Relaxed structures from a DFT study of a W vacancy near the interface of amorphous HfO2 on monolayer WSe2

They can include metastable forms and reference structures, such as a clean host or a free molecule. Learned potentials proposed many of the starting structures, and made any amorphous part.

A periodic cell (H8Hf50O104Se32W15), relaxed in r2SCAN+rVV10:
209
Lattice="13.1978 0 0 0 11.4296 0 0 0 20.1295" pbc="T T T"
Se 7.13 9.265 1.433
Se 8.879 0.764 1.506
Se 10.486 3.604 1.52
Se 5.418 6.405 1.534
Se 8.781 6.421 1.47
Se 12.117 6.488 1.546
Se 10.439 9.351 1.502
Se 12.187 0.797 1.551
Se 7.097 3.519 1.606
Se 0.56 3.632 1.589
Se 2.169 6.513 1.599
Se 0.556 9.363 1.581
Se 2.195 0.768 1.67
Se 3.802 3.571 1.652
Se 3.821 9.432 1.657
Se 5.572 0.717 1.848
W 5.505 8.344 3.15
W 8.764 8.337 3.111
W 10.472 11.311 3.129
W 8.869 2.681 3.235
W 12.095 2.684 3.24
W 0.519 5.544 3.248
W 7.135 5.501 3.172
W 10.446 5.532 3.169
W 12.076 8.403 3.203
W 2.151 2.667 3.321
W 3.784 5.516 3.252
W 2.177 8.413 3.28
W 0.532 11.236 3.297
W 5.43 2.692 3.357
W 3.8 11.316 3.399
Se 7.14 9.41 4.679
Se 8.742 0.81 4.779
Se 5.489 6.47 4.82
Se 8.783 6.476 4.811
Se 10.356 9.372 4.795
Se 12.034 0.78 4.915
Se 7.185 3.64 4.891
Se 0.491 3.663 4.945
Se 10.462 3.683 4.889
Se 2.146 6.502 4.917
Se 12.044 6.51 4.885
Se 0.495 9.321 4.94
Se 3.895 9.318 4.931
Se 2.107 0.78 5.026
Se 3.765 3.668 4.976
Se 5.421 0.861 5.132
H 5.747 6.69 7.063
O 5.455 3.473 7.251
H 2.718 5.607 7.303
H 8.437 7.011 7.317
H 0.316 0.356 7.548
O 3.476 6.062 7.693
O 0.079 10.852 7.694
O 0.887 2.081 7.759
O 10.926 2.506 7.798
O 6.064 6.317 7.898
Hf 5.9 1.701 8.009
O 8.346 7.709 7.981
O 2.777 9.378 8.166
O 3.964 0.967 8.285
O 7.91 1.339 8.42
O 13.053 5.036 8.468
O 0.997 7.665 8.534
Hf 12.632 3.161 8.617
Hf 4.96 4.691 8.733
O 11.889 8.633 8.893
O 5.971 11.123 8.905
O 10.63 6.385 9.008
Hf 2.339 1.887 9.082
O 3.12 3.793 9.127
Hf 2.951 7.517 9.108
Hf 0.603 9.644 9.102
Hf 9.859 2.003 9.317
Hf 9.958 8.253 9.294
O 4.954 8.519 9.331
Hf 4.023 10.477 9.268
Hf 12.685 6.685 9.545
Hf 6.781 7.473 9.476
O 8.72 3.732 9.576
O 5.757 2.877 9.674
O 9.81 11.193 9.685
O 8.055 9.184 9.836
O 2.036 11.389 9.786
Hf 7.743 11.215 9.852
O 11.693 1.33 10.243
O 0.788 2.916 10.228
O 6.45 5.46 10.178
O 4.033 6.044 10.215
O 11.253 3.639 10.315
Hf 9.865 5.171 10.577
O 1.587 6.233 10.592
O 2.21 9.029 10.602
O 8.741 7.018 10.709
O 12.997 10.569 10.914
Hf 7.236 3.302 10.989
Hf 2.31 4.355 10.995
O 8.327 1.435 11.06
O 3.121 2.1 11.115
O 13.073 8.016 11.179
O 10.438 8.966 11.2
O 4.233 10.755 11.336
Hf 11.1 11.099 11.317
O 11.517 6.063 11.377
O 6.335 7.829 11.573
O 7.008 10.484 11.67
Hf 12.579 2.64 11.797
Hf 1.64 10.996 11.819
Hf 5.183 6.049 11.891
O 8.801 4.322 12.093
Hf 1.672 7.73 12.118
Hf 8.395 8.733 12.056
O 6.237 1.883 12.277
Hf 4.335 1.269 12.409
O 0.824 4.227 12.376
O 3.704 4.67 12.383
O 6.274 4.413 12.506
O 3.763 7.795 12.455
O 0.702 1.236 12.649
Hf 11.646 7.643 12.643
Hf 5.221 9.357 12.591
O 11.198 1.231 12.714
O 9.319 10.649 12.859
Hf 7.588 0.5 13.113
O 1.31 9.489 13.149
O 2.895 0.15 13.342
O 11.737 3.693 13.341
O 9.688 8.031 13.489
O 0.396 7.084 13.595
O 5.554 11.277 13.616
O 7.093 8.923 13.695
O 11.857 9.507 13.659
O 8.506 2.228 13.779
Hf 7.799 4.207 13.905
O 3.644 2.458 13.977
O 5.178 6.287 14.05
Hf 13.189 5.034 14.13
O 7.93 6.209 14.067
O 11.396 6.178 14.138
Hf 10.48 2.38 14.239
Hf 4.233 4.339 14.421
Hf 1.828 1.517 14.454
O 2.624 5.572 14.594
O 4.744 8.977 14.619
O 0.648 3.116 14.836
Hf 10.177 10.012 14.772
Hf 0.291 9.384 15.041
O 6.194 3.852 15.062
O 9.553 4.238 15.125
Hf 9.702 6.469 15.139
Hf 6.587 7.517 15.076
O 7.674 11.316 15.101
O 10.198 0.627 15.274
Hf 3.44 7.269 15.25
O 1.173 11.22 15.429
Hf 5.599 10.695 15.557
O 2 8.569 15.781
O 10.116 8.322 15.924
O 11.888 10.275 16.023
O 11.46 2.581 16.088
O 13.101 5.172 16.155
O 7.9 6.797 16.412
O 5.137 7.07 16.392
O 2.253 2.053 16.465
O 4.18 3.969 16.524
O 6.03 1.106 16.624
O 6.631 9.311 16.6
O 12.831 7.986 16.846
O 3.973 11.04 16.8
Hf 8.269 0.739 16.935
O 8.091 2.827 16.864
Hf 0.195 3.199 16.892
Hf 11.364 0.552 17.121
Hf 6.156 3.357 17.053
O 10.158 5.812 17.085
O 2.898 6.565 17.08
O 9.587 10.579 17.144
Hf 10.049 3.698 17.247
Hf 1.914 0.119 17.392
O 0.049 1.166 17.585
Hf 1.635 7.981 17.842
Hf 10.777 8.878 17.776
Hf 12.327 6.098 17.91
O 9.931 1.656 17.979
O 6.408 5.094 18.034
Hf 3.172 3.088 18.07
O 11.855 4.071 18.167
Hf 4.692 6.436 18.212
Hf 8.131 6.401 18.292
O 1.349 9.931 18.313
Hf 5.047 0.473 18.406
O 1.379 3.748 18.36
O 7.27 0.022 18.528
O 5.186 2.549 18.648
O 8.831 8.334 18.561
Hf 7.039 9.39 18.595
O 11.709 10.523 18.694
O 3.074 1.101 18.779
O 8.962 4.538 18.92
O 0.76 6.587 18.895
O 6.41 7.449 18.858
O 11.225 7.383 18.943
H 12.657 10.399 18.891
O 3.558 8.039 18.961
O 3.58 4.937 19.152
H 2.657 5.256 19.231
H 4.061 8.875 19.166
O 5.207 10.072 19.161
H 8.41 3.943 19.446

A periodic cell (H8Hf50O104Se32W15), relaxed in r2SCAN+rVV10:
209
Lattice="13.1978 0 0 0 11.4296 0 0 0 20.1295" pbc="T T T"
Se 8.607 6.283 1.387
Se 5.236 0.733 1.529
Se 6.978 3.41 1.503
Se 10.332 3.436 1.488
Se 1.973 0.716 1.606
Se 11.996 0.723 1.569
Se 0.359 3.593 1.58
Se 3.583 3.568 1.566
Se 5.261 6.401 1.555
Se 1.978 6.461 1.589
Se 11.89 6.48 1.603
Se 6.958 9.159 1.624
Se 0.352 9.31 1.608
Se 3.628 9.318 1.63
Se 8.552 0.499 1.831
Se 10.128 9.261 1.87
W 10.198 5.349 3.115
W 6.961 5.357 3.115
W 5.238 2.608 3.183
W 8.711 2.598 3.212
W 0.345 5.49 3.248
W 3.614 5.474 3.228
W 5.297 8.337 3.227
W 1.987 2.626 3.267
W 11.944 2.614 3.271
W 1.993 8.345 3.286
W 11.974 8.387 3.322
W 0.381 11.2 3.319
W 3.627 11.232 3.266
W 10.53 11.317 3.37
W 8.217 9.968 3.552
Se 8.574 6.484 4.602
Se 5.396 0.722 4.784
Se 6.996 3.5 4.8
Se 5.357 6.375 4.804
Se 8.678 0.668 4.941
Se 0.363 3.62 4.939
Se 3.645 3.579 4.908
Se 10.264 3.573 4.917
Se 1.987 6.429 4.924
Se 11.813 6.419 4.869
Se 3.683 9.312 4.926
Se 2.038 0.739 4.968
Se 0.394 9.296 5.011
Se 10.27 9.356 5.01
Se 12.051 0.808 5.068
Se 6.793 9.178 5.311
H 5.838 6.698 7.049
O 5.473 3.431 7.241
H 2.783 5.613 7.289
H 8.499 7.038 7.285
H 0.406 0.35 7.563
O 3.541 6.064 7.684
O 0.161 10.847 7.707
O 0.966 2.068 7.756
O 10.993 2.511 7.799
O 6.137 6.315 7.886
O 8.43 7.695 7.991
Hf 5.977 1.709 8.062
O 2.853 9.368 8.175
O 4.041 0.95 8.26
O 7.984 1.343 8.436
O 13.131 5.022 8.479
O 1.071 7.656 8.534
Hf 12.71 3.146 8.615
Hf 5.023 4.696 8.714
O 11.967 8.627 8.902
O 6.046 11.132 8.938
O 10.714 6.375 9.028
Hf 2.42 1.877 9.076
O 3.196 3.785 9.117
Hf 3.021 7.508 9.115
Hf 0.679 9.633 9.113
Hf 9.941 2.008 9.329
Hf 10.039 8.241 9.301
O 5.03 8.51 9.338
Hf 4.096 10.467 9.278
Hf 6.86 7.467 9.476
O 8.796 3.735 9.592
Hf 12.768 6.673 9.556
O 5.838 2.888 9.681
O 9.888 11.205 9.691
O 8.137 9.184 9.846
O 2.121 11.382 9.793
Hf 7.824 11.215 9.871
O 11.796 1.324 10.215
O 0.873 2.909 10.221
O 6.519 5.467 10.171
O 4.101 6.023 10.213
O 11.323 3.625 10.319
Hf 9.946 5.168 10.597
O 1.66 6.225 10.592
O 2.285 9.015 10.608
O 8.824 7.015 10.722
O 13.079 10.558 10.918
Hf 7.322 3.307 11.009
Hf 2.393 4.348 10.989
O 8.399 1.438 11.072
O 3.208 2.101 11.106
O 13.15 8.007 11.185
O 10.519 8.969 11.21
O 4.292 10.749 11.35
Hf 11.188 11.101 11.304
O 11.602 6.049 11.395
O 6.416 7.827 11.579
O 7.075 10.484 11.682
Hf 12.665 2.631 11.789
Hf 1.727 10.972 11.833
Hf 5.257 6.051 11.893
O 8.875 4.323 12.113
Hf 1.747 7.718 12.131
Hf 8.471 8.737 12.065
O 6.304 1.888 12.287
Hf 4.4 1.275 12.424
O 0.903 4.215 12.37
O 3.784 4.664 12.383
O 6.359 4.426 12.508
O 3.845 7.788 12.457
O 0.776 1.22 12.643
Hf 5.299 9.357 12.601
O 11.266 1.235 12.68
Hf 11.722 7.637 12.652
O 9.38 10.643 12.874
Hf 7.65 0.5 13.133
O 1.394 9.468 13.157
O 11.8 3.689 13.323
O 2.965 0.146 13.36
O 9.764 8.041 13.509
O 0.458 7.071 13.594
O 5.61 11.281 13.622
O 7.179 8.923 13.706
O 11.948 9.494 13.687
O 8.579 2.229 13.783
Hf 7.86 4.2 13.93
O 3.697 2.46 13.986
Hf 0.05 5.024 14.115
O 7.998 6.202 14.11
O 11.453 6.176 14.147
O 5.254 6.289 14.062
Hf 10.555 2.369 14.224
Hf 4.279 4.346 14.427
Hf 1.877 1.506 14.462
O 2.686 5.595 14.575
O 4.827 8.991 14.622
O 0.693 3.099 14.822
Hf 10.267 9.981 14.769
O 6.24 3.85 15.066
O 9.624 4.234 15.13
Hf 6.662 7.524 15.092
Hf 0.36 9.347 15.086
O 7.68 11.389 15.129
O 10.325 0.591 15.216
Hf 9.769 6.466 15.166
Hf 3.522 7.287 15.244
O 1.206 11.225 15.442
Hf 5.615 10.74 15.576
O 2.143 8.635 15.775
O 10.184 8.31 15.961
O 11.51 2.569 16.082
O 13.164 5.148 16.131
O 11.94 10.221 16.09
O 5.209 7.104 16.409
O 2.287 2.061 16.474
O 4.221 3.98 16.526
O 7.958 6.838 16.467
O 6.673 9.355 16.602
O 6.045 1.129 16.687
O 13.026 7.923 16.729
O 4.005 11.056 16.837
O 8.12 2.843 16.854
Hf 0.241 3.192 16.889
Hf 8.272 0.765 16.976
Hf 11.402 0.553 17.096
Hf 6.186 3.369 17.065
O 10.22 5.813 17.092
O 2.964 6.566 17.06
O 9.577 10.603 17.11
Hf 10.104 3.704 17.233
Hf 1.941 0.12 17.404
O 0.076 1.163 17.593
Hf 1.702 7.986 17.819
Hf 10.711 8.926 17.83
Hf 12.398 6.124 17.852
O 9.964 1.657 17.961
Hf 3.201 3.104 18.078
O 11.91 4.089 18.142
O 6.451 5.114 18.052
Hf 4.737 6.453 18.218
O 1.378 9.927 18.315
O 1.408 3.753 18.368
Hf 8.157 6.389 18.358
Hf 5.056 0.499 18.486
O 7.298 0.037 18.579
O 8.852 8.368 18.633
Hf 7.053 9.411 18.557
O 5.205 2.587 18.667
O 11.669 10.56 18.731
O 3.084 1.122 18.794
O 9.006 4.51 18.879
O 0.811 6.596 18.872
O 11.319 7.43 18.89
O 6.45 7.472 18.917
O 3.612 8.047 18.952
H 12.61 10.426 18.95
O 3.601 4.971 19.133
H 2.677 5.289 19.196
H 4.118 8.883 19.16
O 5.241 10.058 19.177
H 8.484 3.932 19.45

A periodic cell (H8Hf50O104Se32W15, charge +2), relaxed in r2SCAN+rVV10:
209
Lattice="13.1978 0 0 0 11.4296 0 0 0 20.1295" pbc="T T T"
Se 12.077 0.646 1.541
Se 10.442 3.466 1.508
Se 5.398 6.309 1.535
Se 8.752 6.295 1.492
Se 2.086 0.637 1.626
Se 7.047 3.421 1.573
Se 0.477 3.49 1.591
Se 3.707 3.494 1.592
Se 12.063 6.337 1.582
Se 2.119 6.386 1.597
Se 0.503 9.213 1.585
Se 7.171 9.219 1.593
Se 10.41 9.199 1.567
Se 3.796 9.286 1.631
Se 8.717 0.552 1.677
Se 5.394 0.675 1.694
W 8.818 2.561 3.193
W 3.747 5.404 3.246
W 7.095 5.382 3.186
W 10.38 5.365 3.205
W 8.78 8.137 3.193
W 5.467 8.217 3.178
W 12.053 8.25 3.246
W 10.504 11.129 3.24
W 2.101 2.537 3.291
W 12.012 2.516 3.254
W 5.32 2.601 3.289
W 0.478 5.4 3.258
W 2.145 8.29 3.273
W 0.451 11.092 3.295
W 3.732 11.197 3.317
Se 8.672 0.566 4.723
Se 7.142 9.236 4.74
Se 5.447 6.333 4.843
Se 0.445 3.508 4.937
Se 7.109 3.469 4.853
Se 10.384 3.483 4.923
Se 8.733 6.284 4.886
Se 12.012 6.335 4.914
Se 2.113 6.378 4.919
Se 3.865 9.227 4.906
Se 10.367 9.19 4.891
Se 2.075 0.646 4.995
Se 5.405 0.748 4.982
Se 12.029 0.653 4.987
Se 3.708 3.545 4.965
Se 0.485 9.19 4.963
H 5.71 6.777 7.09
O 5.464 3.474 7.255
H 2.652 5.422 7.436
H 8.476 6.949 7.394
H 0.331 0.282 7.594
O 3.448 5.937 7.631
O 0.069 10.78 7.687
O 0.898 2.075 7.763
O 10.962 2.517 7.818
O 6.011 6.379 7.916
O 3.18 9.296 7.901
O 8.365 7.702 7.988
Hf 5.941 1.737 8.088
O 4.003 0.988 8.237
O 7.958 1.354 8.421
O 13.109 5.05 8.402
O 1.041 7.731 8.48
Hf 12.665 3.181 8.637
Hf 4.958 4.712 8.743
Hf 3.026 7.582 8.926
O 11.873 8.633 8.857
O 6.005 11.172 8.95
O 10.646 6.375 8.986
Hf 2.368 1.868 9.062
O 3.176 3.747 9.22
Hf 0.506 9.64 9.211
Hf 4.071 10.462 9.23
Hf 9.966 8.245 9.318
Hf 9.886 2.022 9.352
O 5.076 8.554 9.431
Hf 12.723 6.69 9.493
Hf 6.81 7.502 9.509
O 8.762 3.771 9.597
O 2.049 11.319 9.637
O 5.783 2.894 9.709
O 9.854 11.23 9.733
O 8.09 9.201 9.848
Hf 7.795 11.233 9.881
O 0.826 2.944 10.244
O 6.425 5.479 10.171
O 3.972 6.086 10.184
O 11.687 1.393 10.307
O 11.33 3.717 10.328
O 2.344 8.992 10.378
Hf 9.919 5.202 10.591
O 1.47 6.233 10.607
O 8.794 7.035 10.743
O 13.07 10.714 10.932
Hf 7.278 3.354 11.018
Hf 2.267 4.449 10.986
O 8.365 1.479 11.066
O 3.026 1.781 11.118
O 13.121 8.174 11.056
O 10.469 9.005 11.204
O 11.594 6.159 11.331
O 4.227 10.745 11.347
Hf 11.14 11.138 11.394
O 6.396 7.822 11.622
O 7.053 10.51 11.687
Hf 1.761 11.278 11.736
Hf 12.598 2.72 11.84
Hf 5.16 6.083 11.865
Hf 1.724 7.836 11.986
O 8.846 4.353 12.108
Hf 8.431 8.76 12.093
O 6.296 1.941 12.3
Hf 4.41 1.281 12.441
O 0.848 4.257 12.422
O 3.714 4.669 12.352
O 3.781 7.824 12.418
O 6.31 4.482 12.516
Hf 11.703 7.718 12.605
Hf 5.242 9.375 12.568
O 0.747 1.344 12.701
O 11.252 1.283 12.772
O 9.356 10.694 12.885
O 1.435 9.649 12.982
Hf 7.638 0.54 13.134
O 2.956 0.237 13.391
O 11.78 3.76 13.399
O 0.46 7.189 13.482
O 9.761 8.101 13.52
O 11.908 9.645 13.511
O 5.588 11.311 13.596
O 7.116 8.964 13.723
O 8.54 2.275 13.804
Hf 7.835 4.259 13.917
O 3.727 2.533 13.969
O 5.175 6.332 14.025
O 7.989 6.261 14.079
O 11.468 6.267 14.134
Hf 0.059 5.129 14.184
Hf 10.515 2.431 14.275
Hf 4.266 4.418 14.431
Hf 1.912 1.65 14.471
O 2.615 5.62 14.586
O 4.716 9.029 14.596
Hf 0.436 9.633 14.783
Hf 10.269 10.036 14.789
O 0.707 3.224 14.899
O 6.226 3.919 15.077
O 9.591 4.285 15.149
Hf 6.598 7.539 15.06
O 7.663 11.355 15.114
Hf 9.766 6.51 15.159
Hf 3.397 7.337 15.235
O 10.176 0.664 15.312
O 1.293 11.334 15.403
Hf 5.601 10.741 15.54
O 1.838 8.561 15.738
O 12.027 10.365 15.888
O 10.211 8.347 15.956
O 11.49 2.597 16.115
O 13.069 5.235 16.237
O 7.922 6.877 16.416
O 5.114 7.105 16.361
O 2.316 2.102 16.492
O 4.205 4.043 16.542
O 6.038 1.142 16.637
O 6.611 9.329 16.574
O 3.998 11.056 16.826
Hf 8.328 0.747 16.921
O 8.121 2.834 16.886
Hf 0.199 3.25 16.931
Hf 6.18 3.377 17.048
Hf 11.408 0.537 17.119
O 10.14 5.834 17.134
O 2.862 6.649 17.065
O 9.676 10.558 17.13
O 12.69 7.955 17.165
Hf 10.064 3.704 17.273
Hf 1.947 0.161 17.408
O 0.09 1.183 17.585
Hf 1.544 7.998 17.852
Hf 10.801 8.807 17.862
O 9.973 1.647 17.997
O 6.436 5.129 18.021
Hf 3.198 3.131 18.086
Hf 12.307 6.087 18.096
O 11.844 4.043 18.238
Hf 4.687 6.475 18.18
Hf 8.153 6.408 18.279
O 1.374 9.959 18.324
Hf 5.072 0.503 18.416
O 1.394 3.756 18.411
O 7.32 0.014 18.509
Hf 7.028 9.397 18.523
O 8.81 8.356 18.616
O 5.209 2.585 18.663
O 11.787 10.474 18.665
O 3.1 1.131 18.804
H 12.752 10.34 18.79
O 6.4 7.468 18.896
O 8.954 4.531 18.954
O 0.795 6.584 19.008
O 3.545 8.048 18.971
O 11.095 7.288 19.123
O 3.579 4.998 19.154
H 2.653 5.315 19.215
H 4.04 8.884 19.167
O 5.251 10.107 19.21
H 8.331 3.93 19.383

A periodic cell (H8Hf50O104Se32W15, charge +2), relaxed in r2SCAN+rVV10:
209
Lattice="13.1978 0 0 0 11.4296 0 0 0 20.1295" pbc="T T T"
Se 12.048 0.65 1.53
Se 10.412 3.47 1.493
Se 5.367 6.32 1.528
Se 8.718 6.302 1.483
Se 2.06 0.639 1.619
Se 7.015 3.426 1.558
Se 0.447 3.492 1.576
Se 3.676 3.496 1.582
Se 12.027 6.347 1.556
Se 2.088 6.393 1.583
Se 0.473 9.217 1.576
Se 7.141 9.226 1.594
Se 10.378 9.204 1.555
Se 3.768 9.293 1.634
Se 8.684 0.554 1.667
Se 5.365 0.676 1.693
W 11.98 2.521 3.241
W 8.786 2.566 3.178
W 0.442 5.406 3.238
W 3.715 5.407 3.233
W 7.062 5.386 3.174
W 10.35 5.371 3.189
W 8.748 8.142 3.187
W 5.435 8.221 3.183
W 12.02 8.253 3.233
W 10.473 11.133 3.227
W 2.07 2.541 3.281
W 5.29 2.606 3.278
W 2.113 8.293 3.268
W 0.42 11.097 3.286
W 3.7 11.203 3.321
Se 8.641 0.573 4.711
Se 7.111 9.237 4.741
Se 7.08 3.472 4.84
Se 5.414 6.329 4.836
Se 0.412 3.516 4.921
Se 10.352 3.488 4.908
Se 8.702 6.285 4.875
Se 11.98 6.338 4.898
Se 2.077 6.375 4.906
Se 3.826 9.228 4.914
Se 10.338 9.195 4.88
Se 2.038 0.654 4.99
Se 11.996 0.659 4.975
Se 5.371 0.756 4.98
Se 3.677 3.549 4.954
Se 0.449 9.193 4.951
H 5.646 6.83 7.12
O 5.45 3.49 7.222
H 2.684 5.602 7.41
H 8.48 6.967 7.383
H 0.357 0.386 7.557
O 0.122 10.872 7.642
O 0.911 2.115 7.746
O 3.475 6.097 7.67
O 10.961 2.527 7.79
O 6.052 6.388 7.875
O 8.377 7.719 7.979
Hf 5.927 1.758 8.066
O 2.818 9.41 8.142
O 3.987 1.005 8.247
O 7.94 1.377 8.403
O 13.083 5.078 8.439
O 1.021 7.71 8.523
Hf 12.662 3.205 8.62
Hf 4.972 4.744 8.714
O 11.914 8.675 8.884
O 5.995 11.175 8.912
O 10.659 6.423 9.005
Hf 2.367 1.927 9.071
O 3.144 3.835 9.11
Hf 2.973 7.563 9.114
Hf 0.621 9.683 9.094
Hf 9.898 2.043 9.333
Hf 9.986 8.29 9.303
O 4.978 8.559 9.33
Hf 4.043 10.516 9.259
Hf 12.714 6.722 9.54
Hf 6.806 7.513 9.481
O 8.752 3.775 9.572
O 5.779 2.935 9.674
O 9.844 11.236 9.692
O 8.082 9.223 9.821
O 2.06 11.426 9.76
Hf 7.779 11.253 9.852
O 6.475 5.503 10.15
O 0.817 2.96 10.222
O 4.053 6.065 10.203
O 11.721 1.372 10.259
O 11.284 3.68 10.302
Hf 9.897 5.214 10.579
O 1.611 6.274 10.582
O 2.237 9.066 10.583
O 8.771 7.058 10.714
O 13.034 10.613 10.903
O 8.356 1.482 11.048
Hf 7.277 3.354 10.992
Hf 2.335 4.397 10.993
O 3.147 2.13 11.098
O 13.097 8.058 11.172
O 10.465 9.005 11.204
O 4.239 10.798 11.33
Hf 11.137 11.134 11.329
O 11.55 6.101 11.374
O 6.361 7.867 11.567
O 7.035 10.525 11.662
Hf 12.61 2.681 11.805
Hf 1.683 11.049 11.806
Hf 5.202 6.088 11.884
O 8.835 4.355 12.093
Hf 1.691 7.774 12.112
Hf 8.421 8.774 12.059
O 6.266 1.934 12.268
Hf 4.362 1.321 12.409
O 0.853 4.273 12.379
O 3.731 4.705 12.383
O 3.788 7.831 12.432
O 6.314 4.47 12.495
O 0.736 1.282 12.647
Hf 11.671 7.681 12.642
Hf 5.237 9.398 12.576
O 11.233 1.262 12.731
O 9.341 10.689 12.864
Hf 7.612 0.543 13.108
O 1.343 9.542 13.139
O 2.924 0.198 13.344
O 11.768 3.729 13.353
O 9.713 8.076 13.497
O 0.419 7.138 13.598
O 11.881 9.559 13.645
O 5.574 11.323 13.599
O 7.11 8.964 13.688
O 8.538 2.266 13.78
Hf 7.825 4.241 13.908
O 3.667 2.503 13.979
O 5.192 6.326 14.047
Hf 0.021 5.079 14.141
O 7.958 6.244 14.071
O 11.422 6.219 14.141
Hf 10.51 2.414 14.247
Hf 4.244 4.386 14.427
Hf 1.853 1.561 14.455
O 2.637 5.621 14.598
O 4.754 9.023 14.605
Hf 10.208 10.045 14.769
O 0.679 3.164 14.851
Hf 0.322 9.443 15.018
O 6.212 3.888 15.057
O 9.58 4.277 15.137
Hf 9.728 6.508 15.141
Hf 6.603 7.55 15.051
O 7.676 11.364 15.097
O 10.194 0.665 15.303
Hf 3.454 7.318 15.256
O 1.203 11.263 15.434
Hf 5.605 10.751 15.536
O 2.001 8.607 15.794
O 10.147 8.359 15.929
O 11.916 10.317 16.02
O 11.486 2.61 16.104
O 13.113 5.212 16.174
O 7.917 6.869 16.408
O 5.16 7.128 16.392
O 2.277 2.087 16.48
O 4.201 4.015 16.533
O 6.046 1.146 16.631
O 6.648 9.358 16.571
O 3.996 11.069 16.817
Hf 8.299 0.778 16.921
O 8.115 2.865 16.876
Hf 0.218 3.238 16.904
O 12.831 8.023 16.895
Hf 6.174 3.387 17.044
Hf 11.386 0.584 17.133
O 10.155 5.856 17.11
O 2.921 6.613 17.089
O 9.602 10.601 17.17
Hf 10.074 3.73 17.253
Hf 1.933 0.155 17.401
O 0.071 1.199 17.601
Hf 10.816 8.903 17.78
Hf 12.348 6.135 17.937
Hf 1.647 8.021 17.852
O 9.955 1.69 18.001
O 6.44 5.135 18.028
Hf 3.196 3.12 18.074
O 11.87 4.108 18.189
Hf 4.724 6.477 18.203
Hf 8.165 6.429 18.27
O 1.373 9.969 18.345
Hf 5.07 0.501 18.413
O 1.403 3.778 18.383
O 7.302 0.057 18.527
Hf 7.08 9.427 18.51
O 8.857 8.361 18.599
O 5.211 2.582 18.657
O 11.745 10.545 18.709
O 3.097 1.132 18.798
O 8.975 4.56 18.942
O 0.784 6.626 18.926
O 6.444 7.494 18.9
H 12.704 10.414 18.858
O 11.243 7.415 18.984
O 3.589 8.07 18.98
O 3.608 4.982 19.156
H 2.681 5.298 19.196
H 4.106 8.904 19.159
O 5.274 10.097 19.19
H 8.354 3.955 19.368
